Simulation summary

Task: estimate the DFT-PBE result for Hf4C3N in Pm-3m (remark: doubtful).
Answer: density of states within about 0.4 eV of the Fermi level 0.175 states/eV per atom